First-principles data

* alpha-germanium selenide (Pnma, no. 62), -0.75% uniaxial strain along [001]: hybrid DFT (HSE06) calculated bandgap energy 1.42 eV [measured: unstrained GeSe (orthorhombic, Pnma): band gap 1.16 eV]